Computed values

crystal & case & theory & remark & ⁷¹Ga quadrupolar coupling constant C_Q [MHz] & electric-field-gradient (EFG) asymmetry η \\
\hline
amorphous InGaZnO$_{4}$ with a low mass density of 4.75 g cm⁻³ & Ga atom (bonded to 4 O at 1.82 to 1.94 Å), defect-free, quenched sample 4 & r2SCAN & such values missed their lab check; a learned potential made the glass; the sign means little, as η is near 1 & -20.9 & 0.93 \\